Computed values

| Crystal | System | Theory | Remark | Result |
|---|---|---|---|---|
| freestanding Hf₀.₅Zr₀.₅O₂ membrane with (101) faces and 8 cation layers, derived from the polar oIII polymorph (Pca2_1) | [001] polar axis, Hf and Zr on alternating atomic planes, adsorption of 3 H₂O per face plus transfer of 1 H⁺ from the positive to the negative face in each 37 Å² cell | r2SCAN+rVV10 | not checked against measurements; some molecules are loosely bound and turn easily; sensitive to the arrangement of H; the k-mesh can miss a band edge | IP of the P+ surface 5.55 eV; ionization potential (IP) of the negative polar face 5.97 eV; χ (P⁺ surface) 1.09 eV; electron affinity of the negative polar surface 1.50 eV; calculated energy band gap (counting any surface states) 4.47 eV |
| free-standing HfO₂ slab (parent phase: monoclinic P21/c, orientation: (010), cation layers: 6) | NH-for-O exchange at a coverage of 1 per 26 Å² on each surface | HSE06 on r2SCAN+rVV10 geometries | not checked against measurements; sensitive to the arrangement of H; the k-mesh can miss a band edge | mean ionization potential (IP) of the top and bottom surfaces 7.07 eV; electron affinity averaged over both surfaces 2.36 eV; calculated energy band gap (counting any surface states) 4.72 eV |
| freestanding ZrO₂ membrane with (011) faces and 8 cation layers, derived from the centrosymmetric Pbcn polymorph | Miller indices referred to a 5.0 × 5.6 × 5.2 Å cell, clean surface | r2SCAN+rVV10 | not checked against measurements; the Pbcn crystal isn't quite a minimum; the film left that phase as it relaxed, and what it became depends on the search; the k-mesh can miss a band edge | mean ionization potential (IP) of the top and bottom surfaces 6.75 eV; electron affinity averaged over both surfaces 2.23 eV; calculated energy band gap (counting any surface states) 4.51 eV |